Task: estimate the HSE06 hybrid DFT result for a complex of Be substituting for Ga and Mn substituting for Ga in wurtzite GaN (P6$_{3}$mc) (charge -1, spin 2, about Cs symmetry, nucleus: Ga with 4 N at 1.92 to 1.96 Å, 3.23 Å from the atom with the most spin, mean of 2 alike) (remark: the isotropic part lacks core polarization).
Answer: ⁶⁹Ga principal hyperfine coupling constant (smallest in magnitude) 7.90 MHz, ⁶⁹Ga principal hyperfine coupling constant (second largest in magnitude) 8.85 MHz and gallium-69 hyperfine parameter along the principal axis of strongest coupling 10.4 MHz

Task: estimate the HSE06 hybrid DFT result for a complex of Mg substituting for Ga and Zn substituting for Ga in zinc-blende GaP (charge -1, spin 1/2, about Cs symmetry, nucleus: Ga with 4 P at 2.32 to 2.37 Å, 2.32 Å from the atom with the most spin, mean of 2 alike) (remark: probably depends on the cell's size; the isotropic part lacks core polarization).
Answer: ⁶⁹Ga principal hyperfine coupling constant (smallest in magnitude) -44.1 MHz, ⁶⁹Ga principal hyperfine coupling constant (second largest in magnitude) -44.9 MHz and gallium-69 hyperfine parameter along the principal axis of strongest coupling -47.7 MHz

Task: estimate the HSE06 hybrid DFT result for N on O's site next to Zn on Ga's site in β-Ga2O3 (C2/m) (charge +2, spin 1, on the Ga site with 4 O at a mean 1.84 Å and the O site with 3 Ga at a mean 1.91 Å, about C1 symmetry, nucleus: Ga with 5 O at 1.89 to 2.04 Å, 2.44 Å from the atom with the most spin) (remark: the ground state is unsure; the isotropic part lacks core polarization).
Answer: ⁶⁹Ga principal hyperfine coupling constant (smallest in magnitude) -6.04 MHz, ⁶⁹Ga principal hyperfine coupling constant (second largest in magnitude) -17.2 MHz and gallium-69 hyperfine parameter along the principal axis of strongest coupling -17.5 MHz

Q: What does HSE06 hybrid DFT give for a complex of a Ga-on-As antisite defect and Si substituting for As in ZB GaAs (charge 0, spin 1/2, about C1 symmetry, nucleus: Ga with 3 As at 2.43 to 2.47 Å and 1 Ga at 2.52 Å, 2.52 Å from the atom with the most spin) (remark: sensitive to the k-mesh; the isotropic part lacks core polarization)?
A: The ⁶⁹Ga principal hyperfine coupling constant (smallest in magnitude) is 130 MHz, the ⁶⁹Ga principal hyperfine coupling constant (second largest in magnitude) is 133 MHz and the gallium-69 hyperfine parameter along the principal axis of strongest coupling is 287 MHz.